First-principles data

compound  case  theory  remark  result
orthorhombic Hf0.5Zr0.5O2(100) slab supported on non-crystalline SiO2  O vacancy with added H (charge +1; 0.8 Å into the orthorhombic Hf0.5Zr0.5O2 from the interface; nearest its centre are H at 0.0 Å, Zr at 2.0 Å and Hf at 2.0 Å) in a stack  PBEsol on HSE06 geometries  atoms' shifts narrowly missed their lab check; one small model of the interface; the alloy is an ordered stand-in  defect-induced initial-state O 1s CLS of a single atom at 3.2 Å from the centre of the defect 0.30 eV; defect-induced initial-state Hf 4f CLS of a single atom at 3.2 Å from the centre of the defect 0.19 eV
amorphous Al2O3 film on amorphous InGaZn4O7  O vacancy with added H (charge +3; 2.6 Å into the amorphous Al2O3 from the interface; nearest its centre are H at 0.0 Å, O at 1.0 Å and O at 1.7 Å) in a stack  PBEsol on HSE06 geometries  atoms' shifts narrowly missed their lab check; one small model of the interface; includes a wider rearrangement of the stack; atoms move off their sites; the passivant doesn't stay bonded at the defect  defect-induced initial-state O 1s CLS of a single atom at 1.0 Å from the centre of the defect 1.74 eV; defect-induced initial-state O 1s CLS of a single atom at 1.7 Å from the centre of the defect 0.71 eV; defect-induced initial-state Al 2p CLS of a single atom at 2.3 Å from the centre of the defect 0.74 eV; defect-induced initial-state Al 2p CLS of a single atom at 2.4 Å from the centre of the defect 1.11 eV; defect-induced initial-state Al 2p CLS of a single atom at 2.6 Å from the centre of the defect 0.69 eV; defect-induced initial-state O 1s CLS of a single atom at 2.7 Å from the centre of the defect 1.53 eV
HfO2/SiO2 on strained Si0.75Ge0.25(001) lattice-matched in plane to Si  interstitial H (charge +1; 2.8 Å into the amorphous SiO2 from the SiO2/HfO2 interface nearest the channel's lower face; nearest its centre are H at 0.0 Å, O at 1.0 Å and O at 1.8 Å) in a stack  PBEsol on HSE06 geometries  atoms' shifts narrowly missed their lab check; one small model of the interface; the alloy is an ordered stand-in  initial-state ΔBE(O 1s) due to the defect (single atom, higher ΔBE of 2 site types 3.3 Å from defect center) 0.55 eV; defect-induced initial-state Si 2p CLS of a single atom at 3.6 Å from the centre of the defect 0.23 eV; defect-induced initial-state O 1s CLS of a single atom at 3.7 Å from the centre of the defect 0.35 eV
(001)Si/HfSiO4 structure  Si dangling bond (backed by two Si and one O) (charge +1; 1.1 Å into the Si from the interface; nearest its centre are Si at 0.0 Å, O at 1.6 Å and Si at 2.3 Å) in a stack  PBEsol on HSE06 geometries  atoms' shifts narrowly missed their lab check; one small model of the interface  defect-induced initial-state O 1s CLS of a single atom at 3.6 Å from the centre of the defect 0.19 eV; mean initial-state Si 2p core-electron binding energy shift (ΔCEBE) induced by the defect on 2 atoms lying 3.7 Å from its centre 0.28 eV; defect-induced initial-state O 1s CLS of a single atom at 3.7 Å from the centre of the defect 0.21 eV; defect-induced Si 2p core-level binding energy shift (initial-state approximation, single atom at 3.8 Å from the defect centre, lower-valued of 2 groups there) 0.30 eV; initial-state ΔBE(Si 2p) due to the defect (single atom, higher ΔBE of 2 site types 3.8 Å from defect center) 0.36 eV; mean initial-state Si 2p core-electron binding energy shift (ΔCEBE) induced by the defect on 2 atoms lying 3.9 Å from its centre 0.25 eV
amorphous Al2O3 film on amorphous InGaZnO4  O vacancy with added N (charge +5; 1.9 Å into the amorphous InGaZnO4 from the interface; nearest its centre are N at 0.0 Å, O at 1.2 Å and O at 1.3 Å) in a stack  PBEsol on HSE06 geometries  atoms' shifts narrowly missed their lab check; one small model of the interface; includes a wider rearrangement of the stack; an unsure alignment; atoms move off their sites; the passivant doesn't stay bonded at the defect  defect-induced initial-state O 1s CLS of a single atom at 1.2 Å from the centre of the defect 3.87 eV; defect-induced initial-state O 1s CLS of a single atom at 1.3 Å from the centre of the defect 3.60 eV; defect-induced initial-state In 3d CLS of a single atom at 2.8 Å from the centre of the defect 1.14 eV; defect-induced O 1s core-level binding energy shift (initial-state approximation, single atom at 2.8 Å from the defect centre, lower-valued of 2 groups there) 0.73 eV; initial-state ΔBE(O 1s) due to the defect (single atom, higher ΔBE of 2 site types 2.8 Å from defect center) 0.84 eV; defect-induced initial-state Zn 2p CLS of a single atom at 2.8 Å from the centre of the defect 0.58 eV
amorphous HfO2 film on amorphous InGaZn4O7  O vacancy (charge +2; 0.6 Å into the amorphous InGaZn4O7 from the interface; nearest its centre are O at 2.0 Å, O at 2.3 Å and Hf at 2.4 Å) in a stack  PBEsol on HSE06 geometries  atoms' shifts narrowly missed their lab check; one small model of the interface; includes a wider rearrangement of the stack  defect-induced initial-state O 1s CLS of a single atom at 2.0 Å from the centre of the defect 0.34 eV; defect-induced initial-state O 1s CLS of a single atom at 2.3 Å from the centre of the defect -0.19 eV; defect-induced initial-state Hf 4f CLS of a single atom at 2.4 Å from the centre of the defect 0.37 eV; defect-induced initial-state Zn 2p CLS of a single atom at 2.6 Å from the centre of the defect 0.16 eV; defect-induced initial-state Zn 2p CLS of a single atom at 2.7 Å from the centre of the defect 0.03 eV; defect-induced initial-state O 1s CLS of a single atom at 2.7 Å from the centre of the defect 0.12 eV
amorphous HfO2 film on amorphous SiO2  O vacancy with added H (charge +3; 0.9 Å into the amorphous HfO2 from the interface; nearest its centre are H at 0.0 Å, O at 1.0 Å and O at 2.3 Å) in a stack  PBEsol on HSE06 geometries  atoms' shifts narrowly missed their lab check; one small model of the interface; includes a wider rearrangement of the stack; atoms move off their sites; the passivant doesn't stay bonded at the defect  defect-induced O 1s core-level binding energy shift (initial-state approximation, single atom at 3.6 Å from the defect centre, lower-valued of 2 groups there) 0.46 eV; initial-state ΔBE(O 1s) due to the defect (single atom, higher ΔBE of 2 site types 3.6 Å from defect center) 0.54 eV; defect-induced initial-state O 1s CLS of a single atom at 3.7 Å from the centre of the defect 0.60 eV; defect-induced initial-state O 1s CLS of a single atom at 3.9 Å from the centre of the defect 0.53 eV